crystal; symmetry; functional; result; lab value
ZrS2; Fd-3m; DD-r²SCANH; calculated Eg 1.4 eV; ZrS2 (phase not stated): band gap 1.68 eV (indirect)
Nb3V3Ir2; R32; RPA@r²SCAN; ΔHf -0.5 eV per atom; -